Crystal  System  Functional  Remark  Isotropic ¹¹⁵In hyperfine coupling a [MHz]  Axial ¹¹⁵In hyperfine coupling b (A∥ = a + 2b) [MHz]
bixbyite In2O3  Zr_In–V_In pair, charge -1, spin 1/2, on the In site with 6 O at a mean 2.18 Å and the In site with 6 O at a mean 2.19 Å, about C1 symmetry, nucleus: In with 6 O at 2.12 to 2.22 Å, 2.16 Å from the atom with the most spin  PBEsol on HSE06 geometries  this charge is never the stable one; the isotropic part lacks core polarization  -126  -1.58